Relaxed structures from a DFT study of Cl substituting for Al at the coincidence interface of Al3Sc(111) with N-terminated wurtzite AlN(000-1)

They can include metastable forms and reference structures, such as a clean host or a free molecule. Learned potentials proposed many of the starting structures, and made any amorphous part.

A periodic cell (Al132ClN52Sc27), relaxed in r2SCAN with the first 42 atoms held:
212
Lattice="11.5584 0 0 -5.7792 10.0099 0 0.4357 -1.8215 26.6868" pbc="T T T"
Al 9.463 2.091 21.524
N 1.896 -0.734 21.646
N 5.02 0.044 21.645
N 8.093 0.797 21.587
N -0.288 1.554 21.588
N 5.932 3.157 21.632
N -2.54 3.924 21.591
N 0.586 4.606 21.641
N 3.678 5.422 21.628
N -1.651 6.96 21.646
N 4.521 8.515 21.634
N 2.839 2.342 21.706
N 6.767 6.238 21.708
N 1.432 7.695 21.701
Al 0.093 -0.245 22.242
Al 3.24 0.523 22.241
Al 6.345 1.363 22.238
Al 4.173 3.673 22.249
Al -1.172 5.153 22.244
Al 1.919 5.875 22.246
Al 4.947 6.727 22.242
Al -3.413 7.491 22.241
Al -0.34 8.261 22.237
Al 8.54 -0.987 22.253
Al 1.031 2.829 22.266
Al 7.252 4.425 22.26
Al 2.216 -0.417 24.783
Al 5.123 -0.433 24.786
Al 5.075 4.538 24.823
Al 2.209 4.629 24.821
Al -2.12 7.066 24.789
Al 3.72 7.064 24.816
Al 8.05 -0.421 24.884
Al 10.939 -0.405 24.853
Al 6.552 2.018 24.858
Al 0.74 2.106 24.886
Sc 3.612 2.074 24.883
Al 7.989 4.525 24.888
Al -0.712 4.599 24.859
Sc 6.587 7.032 24.88
Sc 0.801 7.121 24.885
Sc 9.444 2.069 24.973
Al 3.245 2.222 0.531
Al 4.684 4.72 0.517
Al 1.781 4.758 0.534
Al 0.337 7.241 0.516
Al 6.117 7.215 0.535
Al -3.977 9.748 0.53
Al -1.107 9.739 0.53
Al 1.824 9.737 0.53
Al 4.7 9.745 0.514
Sc 6.14 2.198 0.574
Al 9.042 2.221 0.569
Sc 0.377 2.256 0.576
Al 7.555 4.721 0.57
Al -1.098 4.755 0.571
Sc -2.572 7.246 0.575
Sc 3.242 7.237 0.573
Al 0.364 0.572 2.912
Sc 3.248 0.569 2.905
Al 6.143 0.564 2.906
Sc 9.039 0.559 2.9
Al -1.08 3.074 2.936
Al 1.805 3.077 2.907
Al 4.695 3.064 2.909
Al 7.588 3.065 2.932
Al -2.538 5.573 2.935
Sc 0.36 5.585 2.909
Al 3.244 5.577 2.911
Sc 6.127 5.57 2.908
Al -3.981 8.074 2.909
Al -1.091 8.078 2.91
Al 1.811 8.076 2.912
Al 4.695 8.072 2.909
Sc 3.25 3.918 5.25
Sc 0.37 8.917 5.249
Al 1.807 1.413 5.269
Al 4.708 1.413 5.264
Al 7.604 1.4 5.266
Al 10.481 1.399 5.286
Al 0.373 3.926 5.285
Al 6.143 3.919 5.281
Sc 9.038 3.915 5.327
Al -1.069 6.414 5.285
Al 1.812 6.416 5.287
Al 4.693 6.417 5.279
Al 7.574 6.406 5.286
Al -2.524 8.909 5.271
Al 3.264 8.909 5.275
Sc 6.15 8.906 5.261
Al 7.61 -0.269 7.603
Al 1.857 -0.221 7.646
Al 4.666 -0.246 7.632
Al 10.524 -0.245 7.629
Al 3.285 2.208 7.608
Sc 6.213 2.227 7.618
Sc 0.383 2.288 7.644
Al 4.729 4.752 7.617
Sc -2.56 7.219 7.62
Al 0.351 7.252 7.637
Al 9.069 2.246 7.676
Al 1.858 4.737 7.668
Al 7.601 4.737 7.722
Al -1.052 4.759 7.695
Sc 3.254 7.263 7.681
Al 6.148 7.271 7.672
Al 4.715 3.041 9.769
Al -1.207 8.159 9.836
Al 6.137 0.476 9.871
Al 0.516 0.672 9.909
Sc 9.066 0.561 9.993
Al 2.056 2.984 10.017
Al 3.331 5.555 10.011
Al 4.716 8.136 10.028
Al -4.014 8.306 10.022
Al -1.055 3.098 10.109
Sc 0.435 5.514 10.084
Al -2.492 5.609 10.106
Sc 6.191 5.626 10.113
Al 1.737 8.081 10.061
Al 7.615 3.021 10.187
Sc 3.026 0.505 12.02
Cl 5.524 0.88 12.151
Sc 3.845 3.867 12.247
Sc 0.05 -0.557 12.315
Al 0.774 2.713 12.347
Sc -0.079 8.295 12.304
Al 9.36 2.165 12.418
Al 7.518 4.508 12.429
Al -1.246 5.013 12.442
Al 1.966 6.186 12.443
Al 4.755 6.637 12.433
Al -3.245 7.351 12.367
Al 2.981 8.898 12.432
N 3.195 0.526 14.204
N 9.431 2.062 14.348
N 0.971 2.854 14.284
N 4.106 3.619 14.316
N 7.232 4.391 14.328
N -3.439 7.44 14.297
N 8.55 -0.979 14.379
N 0.103 -0.249 14.384
N -1.201 5.151 14.368
N 1.884 5.945 14.379
N 5.003 6.693 14.371
N -0.328 8.252 14.368
Al 1.907 -0.751 14.837
Al 2.776 2.312 14.811
Al 4.976 0.046 14.909
N 6.338 1.321 14.868
Al -0.349 1.55 14.874
Al 5.884 3.117 14.91
Al -2.553 3.861 14.881
Al 0.571 4.651 14.867
Al 3.663 5.413 14.888
Al 6.776 6.184 14.861
Al -1.649 6.957 14.866
Al 1.445 7.745 14.907
Al 4.541 8.482 14.903
Al 8.108 0.8 14.958
N 1.895 -0.752 16.748
N 2.784 2.326 16.727
N 4.921 -0.022 16.814
N -0.323 1.578 16.799
N 5.87 3.215 16.817
N -2.551 3.866 16.81
N 0.572 4.64 16.769
N 3.658 5.426 16.787
N 6.791 6.209 16.761
N -1.671 6.946 16.768
N 1.438 7.733 16.796
N 4.555 8.479 16.794
N 8.202 0.784 16.885
Al 6.316 1.329 17.08
Al 8.566 -1.022 17.336
Al 0.119 -0.25 17.275
Al 3.202 0.537 17.323
Al 1.034 2.854 17.293
Al 4.102 3.632 17.311
Al 7.215 4.428 17.318
Al -1.203 5.165 17.29
Al 1.888 5.938 17.313
Al 5.011 6.692 17.312
Al -3.438 7.473 17.307
Al -0.349 8.239 17.319
Al 9.471 2.084 17.373
N 6.308 1.33 19.123
N 8.542 -1.038 19.226
N 0.126 -0.255 19.181
N 3.208 0.553 19.225
N 1.052 2.852 19.194
N 4.108 3.625 19.214
N 7.224 4.445 19.213
N -1.188 5.187 19.19
N 1.891 5.926 19.215
N 5.007 6.704 19.215
N -3.436 7.475 19.215
N -0.327 8.243 19.224
N 9.47 2.098 19.357
Al 8.024 0.744 19.648
Al 1.9 -0.745 19.747
Al 5.009 0.05 19.712
Al -0.217 1.536 19.686
Al 5.903 3.116 19.709
Al -2.565 3.994 19.691
Al 0.579 4.636 19.745
Al 3.673 5.418 19.738
Al -1.653 6.973 19.746
Al 4.546 8.495 19.742
Al 2.818 2.345 19.78
Al 6.771 6.222 19.778
Al 1.432 7.701 19.773

A periodic cell (Al132ClN52Sc27), relaxed in r2SCAN with the first 42 atoms held:
212
Lattice="11.5584 0 0 -5.7792 10.0099 0 0.4357 -1.8215 26.6868" pbc="T T T"
Al 9.463 2.091 21.524
N 1.896 -0.734 21.646
N 5.02 0.044 21.645
N 8.093 0.797 21.587
N -0.288 1.554 21.588
N 5.932 3.157 21.632
N -2.54 3.924 21.591
N 0.586 4.606 21.641
N 3.678 5.422 21.628
N -1.651 6.96 21.646
N 4.521 8.515 21.634
N 2.839 2.342 21.706
N 6.767 6.238 21.708
N 1.432 7.695 21.701
Al 0.093 -0.245 22.242
Al 3.24 0.523 22.241
Al 6.345 1.363 22.238
Al 4.173 3.673 22.249
Al -1.172 5.153 22.244
Al 1.919 5.875 22.246
Al 4.947 6.727 22.242
Al -3.413 7.491 22.241
Al -0.34 8.261 22.237
Al 8.54 -0.987 22.253
Al 1.031 2.829 22.266
Al 7.252 4.425 22.26
Al 2.216 -0.417 24.783
Al 5.123 -0.433 24.786
Al 5.075 4.538 24.823
Al 2.209 4.629 24.821
Al -2.12 7.066 24.789
Al 3.72 7.064 24.816
Al 8.05 -0.421 24.884
Al 10.939 -0.405 24.853
Al 6.552 2.018 24.858
Al 0.74 2.106 24.886
Sc 3.612 2.074 24.883
Al 7.989 4.525 24.888
Al -0.712 4.599 24.859
Sc 6.587 7.032 24.88
Sc 0.801 7.121 24.885
Sc 9.444 2.069 24.973
Al 3.224 2.22 0.531
Al 4.665 4.718 0.515
Al 1.76 4.756 0.532
Al 0.316 7.242 0.515
Al 6.095 7.212 0.534
Al -3.999 9.746 0.53
Al -1.127 9.737 0.529
Al 1.8 9.735 0.534
Al 4.678 9.743 0.515
Sc 6.117 2.196 0.571
Al 9.019 2.218 0.569
Sc 0.354 2.254 0.574
Al 7.534 4.718 0.569
Al -1.119 4.755 0.57
Sc -2.594 7.244 0.578
Sc 3.22 7.236 0.573
Al 0.324 0.569 2.909
Sc 3.209 0.566 2.905
Al 6.103 0.561 2.908
Sc 8.996 0.556 2.907
Al -1.123 3.074 2.931
Al 1.766 3.075 2.903
Al 4.656 3.061 2.908
Al 7.547 3.061 2.932
Al -2.577 5.573 2.936
Sc 0.321 5.584 2.9
Al 3.206 5.576 2.912
Sc 6.088 5.566 2.909
Al -4.021 8.07 2.908
Al -1.131 8.076 2.912
Al 1.767 8.076 2.909
Al 4.653 8.066 2.909
Sc 3.197 3.906 5.247
Al 1.746 1.405 5.263
Al 4.651 1.405 5.269
Al 7.548 1.391 5.282
Al 10.418 1.394 5.281
Al 0.31 3.92 5.265
Al 6.085 3.912 5.283
Sc 8.974 3.905 5.326
Al -1.128 6.412 5.284
Al 1.755 6.417 5.276
Al 4.641 6.408 5.285
Al 7.517 6.405 5.286
Al -2.583 8.905 5.269
Sc 0.316 8.917 5.259
Al 3.2 8.901 5.279
Sc 6.085 8.9 5.251
Al 1.767 -0.223 7.611
Al 4.587 -0.247 7.643
Al 10.401 -0.247 7.617
Al 3.2 2.2 7.628
Sc 6.131 2.216 7.613
Sc 0.286 2.3 7.616
Al 4.648 4.722 7.635
Al 1.75 4.757 7.602
Sc -2.63 7.232 7.645
Al 0.274 7.27 7.627
Al 7.509 -0.279 7.67
Al 8.978 2.247 7.721
Al -1.157 4.764 7.675
Al 7.508 4.751 7.696
Sc 3.185 7.228 7.679
Al 6.07 7.283 7.669
Al 0.323 0.596 9.769
Al 4.636 2.922 9.823
Al 1.84 3.111 9.87
Al -1.303 8.156 9.909
Al 5.913 0.421 10.024
Sc 0.299 5.604 9.992
Al 1.699 8.057 10.022
Al 4.626 8.151 10.014
Al -4.076 8.335 10.014
Sc 8.907 0.578 10.114
Al 7.486 3.074 10.097
Al 3.236 5.503 10.061
Al -2.614 5.577 10.109
Sc 6.111 5.662 10.085
Al -1.104 3.111 10.193
Sc 3.384 0.393 12.022
Cl 1.817 2.373 12.146
Sc 0.048 -0.562 12.256
Sc 3.987 3.818 12.303
Al -3.207 7.345 12.33
Sc 0.01 8.365 12.301
Al 6.371 1.54 12.388
Al 9.22 2.265 12.439
Al 7.377 4.428 12.443
Al -1.236 5.027 12.409
Al 1.91 6.176 12.418
Al 4.766 6.656 12.444
Al 2.975 8.847 12.444
N 3.275 0.521 14.203
N 0.137 -0.23 14.338
N 6.39 1.332 14.327
N 9.469 2.082 14.342
N -1.18 5.151 14.335
N -3.418 7.446 14.261
N 4.123 3.624 14.37
N 7.246 4.417 14.368
N 1.904 5.915 14.355
N 5.01 6.688 14.379
N -0.288 8.246 14.36
N 2.803 9.024 14.39
Al 1.939 -0.736 14.814
Al 5.026 0.041 14.836
Al -1.623 6.959 14.847
Al 8.149 0.803 14.893
Al -0.319 1.558 14.934
Al 2.8 2.303 14.901
N 1.013 2.834 14.858
Al 5.905 3.131 14.868
Al -2.523 3.881 14.881
Al 0.588 4.634 14.928
Al 3.67 5.411 14.912
Al 6.792 6.202 14.861
Al 1.481 7.719 14.895
Al 4.581 8.494 14.887
N 1.926 -0.742 16.733
N 5.028 0.03 16.747
N 8.126 0.81 16.815
N 2.892 2.293 16.804
N 5.928 3.124 16.77
N -2.527 3.878 16.81
N 0.562 4.73 16.829
N 3.681 5.414 16.805
N 6.802 6.21 16.762
N -1.659 6.972 16.752
N 1.47 7.732 16.784
N 4.572 8.482 16.784
N -0.389 1.51 16.866
Al 1.038 2.85 17.081
Al 8.575 -1.008 17.303
Al 0.134 -0.26 17.299
Al 3.261 0.528 17.321
Al 6.333 1.325 17.292
Al 4.145 3.61 17.316
Al 7.239 4.418 17.292
Al -1.193 5.194 17.314
Al 1.905 5.947 17.342
Al 5.021 6.696 17.313
Al -3.424 7.481 17.303
Al -0.31 8.247 17.288
Al 9.451 2.081 17.372
N 1.062 2.851 19.131
N 8.553 -1.021 19.204
N 0.145 -0.267 19.198
N 3.24 0.529 19.223
N 6.318 1.327 19.19
N 4.142 3.629 19.217
N 7.222 4.439 19.196
N -1.194 5.194 19.207
N 1.911 5.937 19.235
N 5.016 6.71 19.215
N -3.426 7.473 19.211
N -0.315 8.251 19.204
N 9.45 2.094 19.357
Al -0.202 1.55 19.648
Al 5.007 0.031 19.746
Al 8.046 0.737 19.686
Al 2.812 2.345 19.738
Al 5.909 3.136 19.742
Al -2.565 3.995 19.691
Al 0.592 4.618 19.717
Al 3.686 5.42 19.739
Al -1.645 6.975 19.746
Al 4.559 8.499 19.742
Al 1.913 -0.749 19.751
Al 6.778 6.224 19.772
Al 1.445 7.705 19.771

A periodic cell (Al132ClN52Sc27), relaxed in r2SCAN with the first 42 atoms held:
212
Lattice="11.5584 0 0 -5.7792 10.0099 0 0.4357 -1.8215 26.6868" pbc="T T T"
Al 9.463 2.091 21.524
N 1.896 -0.734 21.646
N 5.02 0.044 21.645
N 8.093 0.797 21.587
N -0.288 1.554 21.588
N 5.932 3.157 21.632
N -2.54 3.924 21.591
N 0.586 4.606 21.641
N 3.678 5.422 21.628
N -1.651 6.96 21.646
N 4.521 8.515 21.634
N 2.839 2.342 21.706
N 6.767 6.238 21.708
N 1.432 7.695 21.701
Al 0.093 -0.245 22.242
Al 3.24 0.523 22.241
Al 6.345 1.363 22.238
Al 4.173 3.673 22.249
Al -1.172 5.153 22.244
Al 1.919 5.875 22.246
Al 4.947 6.727 22.242
Al -3.413 7.491 22.241
Al -0.34 8.261 22.237
Al 8.54 -0.987 22.253
Al 1.031 2.829 22.266
Al 7.252 4.425 22.26
Al 2.216 -0.417 24.783
Al 5.123 -0.433 24.786
Al 5.075 4.538 24.823
Al 2.209 4.629 24.821
Al -2.12 7.066 24.789
Al 3.72 7.064 24.816
Al 8.05 -0.421 24.884
Al 10.939 -0.405 24.853
Al 6.552 2.018 24.858
Al 0.74 2.106 24.886
Sc 3.612 2.074 24.883
Al 7.989 4.525 24.888
Al -0.712 4.599 24.859
Sc 6.587 7.032 24.88
Sc 0.801 7.121 24.885
Sc 9.444 2.069 24.973
Al 3.237 2.203 0.53
Al 1.774 4.737 0.535
Al 4.676 4.7 0.514
Al 0.329 7.225 0.516
Al 6.107 7.194 0.53
Al -3.985 9.729 0.53
Al -1.115 9.72 0.529
Al 1.815 9.718 0.532
Al 4.689 9.727 0.514
Sc 0.368 2.236 0.572
Sc 6.13 2.178 0.573
Al 9.032 2.202 0.569
Al -1.105 4.736 0.57
Al 7.546 4.7 0.568
Sc -2.581 7.225 0.575
Sc 3.232 7.217 0.572
Al 0.348 0.536 2.907
Sc 3.232 0.534 2.905
Al 6.126 0.528 2.907
Sc 9.02 0.525 2.908
Al -1.099 3.041 2.932
Al 1.789 3.041 2.906
Al 4.678 3.027 2.91
Al 7.567 3.028 2.933
Al -2.554 5.535 2.931
Sc 0.345 5.549 2.906
Al 3.228 5.538 2.908
Sc 6.109 5.532 2.899
Al -3.999 8.038 2.904
Al -1.108 8.042 2.909
Al 1.793 8.043 2.908
Al 4.674 8.034 2.91
Sc 0.354 8.865 5.249
Sc 6.123 8.86 5.248
Al 7.578 1.343 5.283
Al 10.453 1.348 5.285
Al 1.782 1.36 5.268
Al 4.685 1.356 5.268
Al 0.346 3.877 5.282
Sc 3.223 3.859 5.257
Al 6.115 3.862 5.282
Sc 9.015 3.855 5.325
Al -1.092 6.36 5.278
Al 1.796 6.366 5.279
Al 4.67 6.358 5.273
Al 7.554 6.354 5.265
Al -2.545 8.856 5.263
Al 3.235 8.862 5.284
Al 1.819 -0.292 7.634
Al 4.633 -0.324 7.607
Al 10.468 -0.301 7.636
Al 3.244 2.13 7.642
Sc 0.338 2.235 7.615
Sc 6.155 2.15 7.642
Al 4.67 4.646 7.627
Sc -2.592 7.142 7.613
Al 0.339 7.165 7.613
Al 6.106 7.178 7.6
Al 7.538 -0.352 7.666
Al 9.013 2.16 7.693
Al -1.112 4.686 7.721
Al 1.811 4.676 7.669
Al 7.557 4.658 7.675
Sc 3.251 7.187 7.677
Al 0.462 0.588 9.828
Al -1.132 8.025 9.763
Al 4.69 2.839 9.904
Al -4.076 8.078 9.862
Al 5.919 0.351 10.012
Al 2.004 2.945 10.024
Al 3.274 5.486 10.02
Sc 6.099 5.498 9.991
Al 1.733 7.973 10.007
Sc 8.917 0.493 10.085
Al -1.088 2.979 10.102
Al 7.576 2.988 10.105
Sc 0.367 5.46 10.111
Al 4.718 8.097 10.063
Al -2.6 5.53 10.189
Sc 3.303 0.768 12.022
Cl -3.415 8.441 12.121
Sc 0.014 8.37 12.242
Sc 0.025 -0.425 12.314
Al 6.363 1.575 12.346
Sc 3.859 3.867 12.301
Al 9.36 2.187 12.45
Al 0.804 2.748 12.385
Al 7.365 4.445 12.408
Al -1.252 4.867 12.43
Al 1.958 6.206 12.431
Al 4.8 6.613 12.417
Al 2.951 8.853 12.454
N 3.24 0.599 14.201
N 6.375 1.354 14.287
N 0.976 2.881 14.321
N 7.234 4.438 14.332
N -1.214 5.179 14.33
N -0.322 8.274 14.313
N 8.584 -0.971 14.399
N 0.125 -0.209 14.389
N 9.441 2.088 14.378
N 4.106 3.667 14.361
N 1.893 5.954 14.369
N 5.023 6.726 14.354
Al 4.996 0.068 14.811
Al 2.779 2.355 14.831
Al 5.891 3.156 14.847
N -3.423 7.495 14.808
Al 1.936 -0.708 14.9
Al 8.126 0.814 14.892
Al -0.339 1.579 14.892
Al -2.555 3.903 14.878
Al 0.564 4.678 14.865
Al 3.674 5.461 14.9
Al 6.797 6.231 14.915
Al -1.65 6.988 14.899
Al 1.451 7.755 14.878
Al 4.58 8.507 14.911
N 5.006 0.058 16.731
N 2.792 2.36 16.739
N 1.905 -0.634 16.807
N 8.122 0.824 16.815
N -0.34 1.603 16.814
N 5.9 3.124 16.752
N -2.549 3.896 16.808
N 0.577 4.654 16.768
N 3.666 5.445 16.793
N 6.731 6.163 16.817
N -1.568 6.956 16.81
N 1.459 7.748 16.775
N 4.572 8.509 16.802
Al -3.424 7.491 17.095
Al 8.568 -0.999 17.303
Al 0.132 -0.212 17.302
Al 3.24 0.585 17.32
Al 6.321 1.337 17.289
Al 9.451 2.109 17.347
Al 1.035 2.873 17.297
Al 4.118 3.641 17.285
Al 7.21 4.416 17.314
Al -1.183 5.185 17.312
Al 1.89 5.952 17.311
Al 5.005 6.709 17.34
Al -0.309 8.269 17.308
N -3.429 7.483 19.149
N 8.544 -1.015 19.203
N 0.126 -0.241 19.2
N 3.245 0.568 19.222
N 6.316 1.338 19.187
N 1.06 2.86 19.198
N 4.13 3.636 19.197
N 7.219 4.431 19.21
N -1.184 5.184 19.206
N 1.893 5.939 19.213
N 4.999 6.721 19.233
N -0.313 8.274 19.217
N 9.459 2.096 19.343
Al 1.916 -0.754 19.713
Al 5.006 0.045 19.749
Al 8.043 0.744 19.681
Al -0.215 1.546 19.685
Al 5.904 3.143 19.742
Al -2.566 3.997 19.691
Al 0.582 4.644 19.75
Al 3.676 5.429 19.737
Al 6.789 6.245 19.741
Al -1.666 6.988 19.712
Al 4.55 8.509 19.743
Al 2.829 2.354 19.775
Al 1.437 7.714 19.77

A slab (Al132ClN52Sc27, net moment 6.4 μB), relaxed in r2SCAN with the first 42 atoms held:
212
Lattice="11.5584 0 0 -5.7792 10.0099 0 0 0 37.7" pbc="T T F"
N 8.093 0.797 13.529
N -0.288 1.554 13.53
Al 9.463 2.091 13.466
N 9.018 3.924 13.533
N 5.02 0.044 13.587
N 2.839 2.342 13.647
N 5.932 3.157 13.574
N 0.586 4.606 13.583
N 3.678 5.422 13.57
N 6.767 6.238 13.65
N -1.651 6.96 13.588
N 1.432 7.695 13.643
N 4.521 8.515 13.576
N -3.883 9.276 13.588
Al 3.24 0.523 14.183
Al 6.345 1.363 14.18
Al 1.031 2.829 14.208
Al 4.173 3.673 14.19
Al 7.252 4.425 14.202
Al -1.172 5.153 14.186
Al 1.919 5.875 14.188
Al 4.947 6.727 14.184
Al -3.413 7.491 14.183
Al -0.34 8.261 14.179
Al 2.761 9.023 14.195
Al 5.872 9.765 14.184
Al -2.12 7.066 16.731
Al -3.563 9.593 16.725
Al -0.656 9.577 16.728
Al 6.552 2.018 16.8
Al 0.74 2.106 16.828
Sc 3.612 2.074 16.824
Al 5.075 4.538 16.765
Al 7.989 4.525 16.83
Al -0.712 4.599 16.801
Al 2.209 4.629 16.763
Sc 6.587 7.032 16.822
Sc 0.801 7.121 16.827
Al 3.72 7.064 16.758
Al 2.271 9.589 16.826
Al 5.16 9.605 16.795
Sc 9.444 2.069 16.915
N 3.24 0.551 6.542
N 4.124 3.631 6.534
N 1.892 5.927 6.54
N 5.008 6.716 6.501
N -3.433 7.481 6.543
N -0.328 8.249 6.52
N 6.351 1.312 6.553
N 0.997 2.846 6.588
N 7.237 4.399 6.553
N -1.214 5.17 6.566
N 2.786 9.017 6.56
N 5.895 9.795 6.614
Al 5.069 0.016 6.835
N 9.461 2.09 6.814
Al 0.518 4.604 6.849
Al -1.602 6.952 6.843
Al 4.616 8.488 6.845
Al 8.087 0.833 6.873
Al -0.297 1.562 6.859
Al 2.732 2.363 6.863
Al 5.917 3.054 6.857
Al 9.059 3.909 6.875
Al 3.72 5.474 6.853
Al 6.728 6.217 6.851
Al 1.393 7.745 6.859
Al -3.929 9.295 6.878
N 4.981 0.037 8.81
Al 9.452 2.083 8.832
N 2.842 2.329 8.798
N 5.895 3.166 8.797
N 0.59 4.684 8.816
N 3.656 5.402 8.799
N 6.806 6.215 8.793
N -1.682 6.985 8.814
N 1.465 7.715 8.797
N 4.523 8.494 8.816
N -3.843 9.263 8.815
N 8.103 0.757 8.889
N 8.976 3.917 8.888
N -0.308 1.581 8.965
Al 6.318 1.327 9.183
Al 1.041 2.874 9.186
Al -1.202 5.192 9.195
Al 5 6.709 9.203
Al -0.335 8.254 9.206
Al 5.893 9.767 9.173
Al 3.244 0.542 9.295
Al 4.125 3.63 9.287
Al 7.218 4.434 9.29
Al 1.899 5.936 9.291
Al -3.425 7.479 9.294
Al 2.778 8.988 9.295
N 6.309 1.343 11.149
N 3.226 0.55 11.217
N 1.07 2.87 11.162
N 4.128 3.632 11.203
N 7.208 4.443 11.202
N -1.182 5.19 11.159
N 1.904 5.94 11.209
N 5.007 6.704 11.169
N -3.436 7.475 11.218
N -0.318 8.253 11.18
N 2.762 8.981 11.209
N 5.908 9.738 11.151
Al 8.073 0.78 11.544
Al -0.274 1.557 11.461
N 9.448 2.096 11.456
Al 5.014 0.041 11.64
Al 9.009 3.948 11.551
Al 0.577 4.636 11.643
Al -1.645 6.965 11.643
Al 4.556 8.501 11.639
Al 2.809 2.349 11.679
Al 5.908 3.131 11.657
Al 3.681 5.429 11.652
Al 6.768 6.224 11.681
Al 1.435 7.714 11.678
Al -3.891 9.273 11.656
Sc 0.805 0.429 19.223
Al 3.676 0.388 19.169
Sc 6.567 0.367 19.219
Al 9.47 0.383 19.202
Al -0.662 2.932 19.204
Al 2.206 2.934 19.169
Al 5.119 2.895 19.152
Al 7.974 2.897 19.204
Sc -2.148 5.419 19.224
Al 0.766 5.407 19.15
Sc 3.669 5.409 19.226
Al 6.543 5.382 19.173
Al -3.548 7.925 19.17
Al -0.684 7.912 19.168
Al 2.255 7.909 19.171
Al 5.121 7.923 19.15
Sc 0.781 3.752 21.547
Sc -2.109 8.743 21.548
Al -0.654 1.239 21.567
Al 2.226 1.241 21.56
Al 5.114 1.231 21.553
Al 8.002 1.231 21.567
Al -2.115 3.748 21.57
Al 3.666 3.743 21.559
Sc 6.547 3.735 21.556
Al -3.56 6.241 21.562
Al -0.671 6.245 21.556
Al 2.232 6.241 21.559
Al 5.115 6.237 21.564
Al -4.993 8.749 21.559
Al 0.783 8.74 21.555
Sc 3.679 8.738 21.552
Al 0.78 2.072 23.919
Sc 3.67 2.073 23.924
Al 6.562 2.08 23.931
Sc 9.455 2.074 23.93
Al -0.664 4.573 23.931
Al 2.228 4.577 23.919
Al 5.112 4.571 23.929
Al 8.006 4.571 23.932
Al -2.108 7.073 23.924
Sc 0.781 7.076 23.918
Al 3.672 7.073 23.924
Sc 6.561 7.073 23.931
Al -3.551 9.58 23.918
Al -0.66 9.584 23.913
Al 2.229 9.58 23.923
Al 5.119 9.583 23.922
Sc 6.569 0.417 26.249
Sc 0.783 0.398 26.279
Al 3.683 0.403 26.284
Al 9.452 0.424 26.312
Al -0.681 2.896 26.314
Al 2.223 2.898 26.285
Al 5.111 2.901 26.314
Al 8.004 2.905 26.323
Sc -2.103 5.403 26.292
Al 0.783 5.411 26.279
Sc 3.668 5.408 26.296
Al 6.564 5.386 26.297
Al -3.546 7.906 26.294
Al -0.651 7.923 26.285
Al 2.211 7.912 26.29
Al 5.121 7.907 26.29
Sc 0.785 3.735 28.602
Al -3.552 6.212 28.649
Sc 3.664 8.732 28.617
Al 0.796 8.808 28.631
Al 2.216 1.212 28.68
Al 5.168 1.226 28.663
Al 8.034 1.276 28.746
Sc 6.535 3.742 28.73
Al 3.663 3.77 28.71
Al 2.227 6.25 28.701
Al 5.105 6.22 28.668
Al -0.621 6.29 28.654
Al -4.984 8.746 28.654
Sc -2.089 8.757 28.659
Al -0.693 1.226 28.791
Al -2.101 3.71 28.804
Al -2.151 6.804 30.927
Al 0.836 2.011 31.036
Sc 3.759 2.009 30.984
Al -0.487 4.671 31.013
Al 3.725 7.011 30.985
Sc 6.576 6.977 30.987
Al 5.224 9.538 30.953
Al 4.918 4.621 31.112
Sc 0.785 7.296 31.09
Al -3.666 9.563 31.054
Al 2.222 4.574 31.153
Cl 0.424 8.787 32.848
